Computed values

1. Cu2ZrTe2Se (C2/m): DFT-r2SCAN R(450 nm) 39 %, R(550 nm) 38 %, R(633 nm) 36 %, R(650 nm) 36 %
2. ZrRhPtGa (I-4m2): DFT-r2SCAN R(450 nm) 52 %, R(550 nm) 57 %, R(633 nm) 55 %, R(650 nm) 54 %
3. TaCuGaAl (Pmmm): DFT-r2SCAN R(450 nm) 47 %, R(550 nm) 47 %, R(633 nm) 46 %, R(650 nm) 47 %
4. TaCu4Au5 (P4/mmm): DFT-r2SCAN R(450 nm) 55 %, R(550 nm) 62 %, R(633 nm) 67 %, R(650 nm) 70 %
5. Ti6IrPd (I4/mmm): DFT-r2SCAN R(450 nm) 49 %, R(550 nm) 52 %, R(633 nm) 58 %, R(650 nm) 59 %
6. Y4GaAl12 (Im-3m): DFT-r2SCAN R(450 nm) 64 %, R(550 nm) 71 %, R(633 nm) 71 %, R(650 nm) 70 %
7. ScNiZn (Pnma): DFT-r2SCAN R(450 nm) 61 %, R(550 nm) 58 %, R(633 nm) 58 %, R(650 nm) 59 %
8. Sc3Ag9Zn2 (Immm): DFT-r2SCAN R(450 nm) 48 %, R(550 nm) 55 %, R(633 nm) 65 %, R(650 nm) 66 %
9. Hf2RhIr (Pmmn): DFT-r2SCAN R(450 nm) 41 %, R(550 nm) 45 %, R(633 nm) 51 %, R(650 nm) 52 %
10. HfTiAuIn (P4mm): DFT-r2SCAN R(450 nm) 44 %, R(550 nm) 48 %, R(633 nm) 50 %, R(650 nm) 51 %
11. La2Pd4GaSn (P-3m1): DFT-r2SCAN R(450 nm) 36 %, R(550 nm) 33 %, R(633 nm) 46 %, R(650 nm) 50 %
12. V2NiAu (P4/mmm): DFT-r2SCAN R(450 nm) 58 %, R(550 nm) 57 %, R(633 nm) 56 %, R(650 nm) 56 %
13. MgRuAl (I4mm): DFT-r2SCAN R(450 nm) 47 %, R(550 nm) 41 %, R(633 nm) 42 %, R(650 nm) 43 %
14. TiMoC2 (R-3m): DFT-r2SCAN R(450 nm) 48 %, R(550 nm) 41 %, R(633 nm) 47 %, R(650 nm) 49 %
15. NbPd7 (I4/mmm): DFT-r2SCAN R(450 nm) 63 %, R(550 nm) 64 %, R(633 nm) 67 %, R(650 nm) 68 %
16. NbIrGa (P-6m2): DFT-r2SCAN R(450 nm) 58 %, R(550 nm) 55 %, R(633 nm) 50 %, R(650 nm) 49 %
17. ScNb2Rh9 (P4/mmm): DFT-r2SCAN R(450 nm) 62 %, R(550 nm) 62 %, R(633 nm) 65 %, R(650 nm) 64 %
18. CaPt5Sb2 (Immm): DFT-r2SCAN R(450 nm) 46 %, R(550 nm) 55 %, R(633 nm) 57 %, R(650 nm) 57 %
19. Ag5AuZn2 (Pbam): DFT-r2SCAN R(450 nm) 66 %, R(550 nm) 75 %, R(633 nm) 89 %, R(650 nm) 90 %
20. Hf2FeAu (P4/mmm): DFT-r2SCAN R(450 nm) 47 %, R(550 nm) 44 %, R(633 nm) 46 %, R(650 nm) 48 %
21. LaIn5 (Immm): DFT-r2SCAN R(450 nm) 73 %, R(550 nm) 76 %, R(633 nm) 76 %, R(650 nm) 76 %
22. Sc2VC3 (Pbam): DFT-r2SCAN R(450 nm) 36 %, R(550 nm) 37 %, R(633 nm) 40 %, R(650 nm) 40 %
23. Ni9AlGe2 (P4/mmm): DFT-r2SCAN R(450 nm) 61 %, R(550 nm) 69 %, R(633 nm) 69 %, R(650 nm) 69 %
24. LaNiPdP2 (P4/nmm): DFT-r2SCAN R(450 nm) 42 %, R(550 nm) 43 %, R(633 nm) 48 %, R(650 nm) 47 %
25. In4GaSn4 (P2/m): DFT-r2SCAN R(450 nm) 88 %, R(550 nm) 87 %, R(633 nm) 84 %, R(650 nm) 84 %
26. SrLaIn2 (Pmmm): DFT-r2SCAN R(450 nm) 55 %, R(550 nm) 61 %, R(633 nm) 59 %, R(650 nm) 59 %
27. Ti3NiIr2Al3 (P-62m): DFT-r2SCAN R(450 nm) 55 %, R(550 nm) 53 %, R(633 nm) 57 %, R(650 nm) 59 %
28. SrAgZn (Pnma): DFT-r2SCAN R(450 nm) 70 %, R(550 nm) 68 %, R(633 nm) 65 %, R(650 nm) 65 %
29. Hf6ZnAs2 (P-62m): DFT-r2SCAN R(450 nm) 48 %, R(550 nm) 53 %, R(633 nm) 57 %, R(650 nm) 57 %
30. Y2FeIr4B4 (Fmmm): DFT-r2SCAN R(450 nm) 48 %, R(550 nm) 50 %, R(633 nm) 53 %, R(650 nm) 53 %
31. Zr2Zn2Ga (Cmmm): DFT-r2SCAN R(450 nm) 49 %, R(550 nm) 48 %, R(633 nm) 51 %, R(650 nm) 51 %
32. orthorhombic Zr7Ni10 (Cmce): DFT-r2SCAN R(450 nm) 50 %, R(550 nm) 54 %, R(633 nm) 54 %, R(650 nm) 56 %